Calculated properties

With r2SCAN+rVV10, we obtain for the band of the O-H stretch of weakly hydrogen-bonded OH bonded to Si (the lower in wavenumber of 2 such; one mode per cell) at the reacting site after the step O-H* + MoOCl4 → O-MoOCl3* + HCl on α-cristobalite SiO2(101) with 4.9 single silanols per nm² (1.6 nm² cell) (remark: such values missed their lab check in r2SCAN+rVV10; the product may have lower forms) a harmonic wavenumber of 3672 cm-1 and a harmonic wavenumber with D in place of H of 2674 cm-1.

Calculations on a gain peak (mostly the Si-H stretch of SiH bonded to Ge and two Si) in the infrared difference spectrum (after less before, reacting groups only, field normal to the surface, 20 cm-1 line width) of the step SiH4(g) → SiH3* + H* (at two bonded surface atoms (bare Ge and bare Ge)) on H/Si(110) (H-capped everywhere but the reacting site) (1.3 nm² cell) with r2SCAN+rVV10 (remark: the product may have lower forms) yield a harmonic wavenumber of 2150 cm-1.

Calculations on the band of the O-H stretch of hydrogen-bonded OH2 bonded to Al (the 6th highest in wavenumber of 6 such; one mode per cell) on AlN(0001) with H₂O on one quarter of the topmost Al atoms and OH on all the others (1.0 nm² cell) with r2SCAN+rVV10 (remark: the slab has an unscreened polarization field; noisy force constants) yield a harmonic wavenumber of 2586 cm-1 and a harmonic wavenumber with D in place of H of 1896 cm-1.

Calculations on the band of the Hf-O stretch of OH bonded to Hf (mixed with the torsion of OH bonded to Hf; one mode per cell) at the reacting site after the step (O)2HfCl2* + H2O → (O)2HfCl(OH)* + HCl (earlier: HfCl4 binds at O-H and loses Cl as HCl, then the grafted group loses Cl as HCl to another O-H) on hydroxylated m-HfO₂(1̄11) with 2.3 terminal and 2.3 bridging OH groups per nm² (1.3 nm² cell) with r2SCAN+rVV10 (remark: such values missed their lab check in r2SCAN+rVV10; the product may have lower forms) yield a harmonic wavenumber of 547 cm-1.